DFT results

crystal, space group, case, method, remark, one-third of the trace of the ⁵⁹Co hyperfine tensor [MHz], axial part (A_∥ − A_iso)/2 of the ⁵⁹Co hyperfine coupling [MHz]
tetragonal STO, -, "Co substituting for Ti, charge -1, spin 2, about C1 symmetry, nucleus: Co with 6 O at 1.85 to 2.03 Å, part of the defect and with the most spin", DD-PBE0 on HSE06 geometries, "transition-metal guests' couplings missed their lab check; the ground state is unsure; some of the distortion may be the host's own; the orbital term is left out, and may be large", -150, 44.7
hexagonal La2O3, P-3m1, "Co on La's site, charge +3, spin 5/2, about Cs symmetry, nucleus: Co with 4 O at 1.79 to 1.83 Å, part of the defect and with the most spin", DD-PBE0 on HSE06 geometries, "transition-metal guests' couplings missed their lab check; a lower, rearranged state exists; the orbital term is left out, and may be large", -147, -1.93
corundum (aluminum oxide), -, "interstitial Co atom, charge 0, spin 1/2, about C1 symmetry, nucleus: Co with 4 O at 1.91 to 2.24 Å and 1 Al at 2.07 Å, part of the defect and with the most spin", r²SCAN on HSE06 geometries, "transition-metal guests' couplings missed their lab check; this charge is never the stable one; the orbital term is left out, and may be large; in a test radical the isotropic part was over 25% off the all-electron value", -483, -159